Computed values

We ran SevenNet-l3i5 (machine-learned potential) on HgCd3S3Te (R3m) and found that its average volume per atom is 28.6 Å3/atom.